With r2SCAN+D3(BJ), we obtain for trigonal Re1 S2 Se4 Ta2 (space group P3m1, No. 156) a volume of 21.4 Å³ per atom. With r2SCAN+SOC, we obtain for orthorhombic Cs1 In1 Se2 Zn1 (space group Cmme, No. 67) a volume of 34.0 Å³ per atom.